Co2Cu3 (R-3m), +0.5% biaxial strain in the (0001) plane by PET-OMat-S (machine-learned potential) => energy relative to the unstrained structure 0.594 meV/atom, avg. in-plane stress (+ = tension) 1.654 GPa